[rev-vdW-DF2] the reaction Ru(tmm)(CO)3* → Ru(tmm)(CO)2* + CO* on Al-terminated RuAl(100) precovered with 14.9 Al per nm², 1.61 nm² cell, tmm: trimethylenemethane (remark: the saddle has no imaginary mode on a rigid slab; the surface itself rearranges; the layer is metastable): length of the breaking Ru-C bond in the transition state = 3.15 angstrom, Bader charge on the adsorbate in the transition state (net) = -7.47 e, zero-point vibrational energy correction to the forward reaction barrier = -0.03 eV